{"formula": "TiCl₂", "sg": "Fmm2", "case": "2D form, 1-layer", "xc": "HSE06+D3", "conduction band minimum below the vacuum level [eV]": 2.99}
{"formula": "Sr3SSe2", "sg": "Immm", "case": "(010) surface, 12.3 Å film", "xc": "BLYP", "conduction band minimum below the vacuum level [eV]": 1.86}
{"formula": "KNbO₃", "sg": "R3̄", "case": "(101̄1) facet, film thickness 9.1 Å", "xc": "HSE06", "conduction band minimum below the vacuum level [eV]": 1.41}
{"formula": "Y₂Ge₃N₄O₃", "case": "(100)-oriented film, ca. 8 Å thick, in the ordered crystal's own setting, outermost N sites occupied by As", "xc": "HSE03", "conduction band minimum below the vacuum level [eV]": 4.86}
{"formula": "PbBrI", "sg": "Pnma", "case": "(0 0 1) facet, film thickness 10.6 Å", "xc": "r2SCAN+rVV10", "conduction band minimum below the vacuum level [eV]": 4.11}
{"formula": "CdSnAsSb", "sg": "Cc", "case": "(0 1 0) facet, film thickness 17.9 Å", "xc": "r2SCAN+D3(BJ)-ATM", "conduction band minimum below the vacuum level [eV]": 4.34}
{"formula": "SrAg₂GeS₄", "sg": "I222", "case": "(0 0 1) facet, film thickness 11.4 Å", "xc": "HISS+SOC", "conduction band minimum below the vacuum level [eV]": 3.37}
{"formula": "AgH₃NBr", "sg": "P2₁/m", "case": "(0 1 0) facet, film thickness 5.9 Å", "xc": "HSE06", "conduction band minimum below the vacuum level [eV]": 2.18}